First-principles data

## Si, (V$_{\mathrm{Si}}$ + Te$_{\mathrm{Si}}$) complex, charge +1, spin 1/2, about Cs symmetry, nucleus: Si with 4 Si at 2.35 to 2.36 Å, 5.91 Å from the atom with the most spin, mean of 2 alike
DD-PBE0 on HSE06 geometries results
remark: the isotropic part lacks core polarization
isotropic HFCC of ²⁹Si: -10.9 MHz
²⁹Si anisotropic hyperfine parameter b (with A∥ = a + 2b): -2.03 MHz

## 4H-SiC (space group P63mc), Cl on C's site next to interstitial O, 4H polytype, charge 0, spin 1/2, on the quasi-cubic site of C, about Cs symmetry, nucleus: Si with 4 C at 1.87 to 1.90 Å and 1 Si at 2.59 Å, 2.59 Å from the atom with the most spin, mean of 2 alike
PBEsol on HSE06 geometries results
remark: rough, as it's sensitive to the k-mesh; the isotropic part lacks core polarization
isotropic HFCC of ²⁹Si: -25.4 MHz
²⁹Si anisotropic hyperfine parameter b (with A∥ = a + 2b): -1.71 MHz

## beta-Si3N4 (space group P63/m), Cr on Si's site, charge -1, spin 3/2, about Cs symmetry, nucleus: Si with 4 N at 1.68 to 1.74 Å, 3.1 Å from the atom with the most spin
DD-PBE0 on HSE06 geometries results
remark: the isotropic part lacks core polarization
isotropic HFCC of ²⁹Si: -4.69 MHz
²⁹Si anisotropic hyperfine parameter b (with A∥ = a + 2b): -0.60 MHz

## α-quartz SiO$_{2}$, (N$_{\mathrm{O}}$ + Ga$_{\mathrm{Si}}$) complex, charge 0, spin 1, about C1 symmetry, nucleus: Si with 3 O at 1.59 Å and 1 N at 1.77 Å, 1.77 Å from the atom with the most spin
r2SCAN on HSE06 geometries results
remark: the isotropic part lacks core polarization
isotropic HFCC of ²⁹Si: 29.9 MHz
²⁹Si anisotropic hyperfine parameter b (with A∥ = a + 2b): -0.67 MHz